Q: What does r2SCAN+rVV10 give for the reaction Si-CH3 + H2S → Si-SH + CH4 of one molecule with one Si-CH3 bond in a-SiC:H with 42 at.% H (modeled as Si40C44H60) (at one 1.87 Å bond picked for a low transition state, with the attacked Si bonded to 1 H and 3 C, and the leaving C to 3 H and 1 Si at angles of 107°, 112° and 114° to the bond, in the product) (remark: the glass is a bond-switching model)?
A: The distance from the attacked Si to the molecule's S is 2.17 Å.